Simulation summary

* LiSr3Bi2H (Pnma): r²SCAN+rVV10 mean atoms-in-molecules (AIM) basin volume for Li 3.9 Å^3, mean atoms-in-molecules (AIM) basin volume for Sr 21.7 Å^3, mean atoms-in-molecules (AIM) basin volume for Bi 59.2 Å^3, mean atoms-in-molecules (AIM) basin volume for H 14.3 Å^3
* Na3(SeO4)F (P-43m): r2SCAN meta-GGA mean atoms-in-molecules (AIM) basin volume for Na 8.9 Å^3, mean atoms-in-molecules (AIM) basin volume for Se 8.7 Å^3, mean atoms-in-molecules (AIM) basin volume for O 17.8 Å^3, mean atoms-in-molecules (AIM) basin volume for F 18.3 Å^3
* Y2Ni3AuGa4 (P-4m2): r2SCAN meta-GGA mean atoms-in-molecules (AIM) basin volume for Y 15.5 Å^3, mean atoms-in-molecules (AIM) basin volume for Ni 16.2 Å^3, mean atoms-in-molecules (AIM) basin volume for Au 23.3 Å^3, mean atoms-in-molecules (AIM) basin volume for Ga 16.2 Å^3
* Hg2TaV2S6 (P-1): r²SCAN+rVV10 mean atoms-in-molecules (AIM) basin volume for Hg 33.9 Å^3, mean atoms-in-molecules (AIM) basin volume for Ta 11.7 Å^3, mean atoms-in-molecules (AIM) basin volume for V 9.0 Å^3, mean atoms-in-molecules (AIM) basin volume for S 24.5 Å^3